Compound & Symmetry & Case & Method & Remark & Result \\
\hline
ZnInGaO4 (indium gallium zinc oxide) & No. 160 & Sc incorporated on the Ga sublattice, ordered model, charge q = 0, n_def = 1×10²⁰ cm⁻³ & PBEsol (partly with r2SCAN force constants) + T-matrix and Boltzmann transport & the same calculation in r2SCAN missed its lab check; the real, disordered material conducts heat much less well & average rate of phonon scattering by defects at 0.5 THz from bond-stiffness changes alone 0.0013 ns⁻¹; average rate of phonon scattering by defects at 1 THz from bond-stiffness changes alone 0.022 ns⁻¹; average rate of phonon scattering by defects at 1.5 THz from bond-stiffness changes alone 0.12 ns⁻¹; average rate of phonon scattering by defects at 2 THz from bond-stiffness changes alone 0.58 ns⁻¹; average rate of phonon scattering by defects at 3 THz from bond-stiffness changes alone 7.8 ns⁻¹; average rate of phonon scattering by defects at 4 THz from bond-stiffness changes alone 19 ns⁻¹ \\
4H-silicon carbide & No. 186 & Zn incorporated on the Si sublattice, polytype 4H, site Si_h, q = -2, N_def = 1E20 cm^-3, carrier scattering excluded & PBEsol (partly with r2SCAN force constants) + T-matrix and Boltzmann transport & the same calculation in r2SCAN missed its lab check on dopants that give free carriers; the defect's scattering is probably a little low; from a small supercell, whose images affect the defect strongly & average rate of phonon scattering by defects at 2 THz from bond-stiffness changes alone 0.045 ns⁻¹; average rate of phonon scattering by defects at 3 THz from bond-stiffness changes alone 0.24 ns⁻¹; average rate of phonon scattering by defects at 4 THz from bond-stiffness changes alone 0.89 ns⁻¹; average rate of phonon scattering by defects at 6 THz from bond-stiffness changes alone 14 ns⁻¹; average rate of phonon scattering by defects at 8 THz from bond-stiffness changes alone 100 ns⁻¹; average rate of phonon scattering by defects at 12 THz from bond-stiffness changes alone 73 ns⁻¹ \\
alpha-Ga2O3 & R-3c & B on Ga's site, neutral, B relaxed off the site, 1e20 defects/cm³ & HSE06 (partly with r2SCAN force constants) + T-matrix and Boltzmann transport & the same calculation in r2SCAN missed its lab check; the change in the bonds probably reaches beyond the atoms calculated & average rate of phonon scattering by defects at 1.5 THz from bond-stiffness changes alone 3.3 ns⁻¹; average rate of phonon scattering by defects at 2 THz from bond-stiffness changes alone 13 ns⁻¹; average rate of phonon scattering by defects at 3 THz from bond-stiffness changes alone 150 ns⁻¹; average rate of phonon scattering by defects at 4 THz from bond-stiffness changes alone 120 ns⁻¹; average rate of phonon scattering by defects at 6 THz from bond-stiffness changes alone 120 ns⁻¹; average rate of phonon scattering by defects at 8 THz from bond-stiffness changes alone 150 ns⁻¹ \\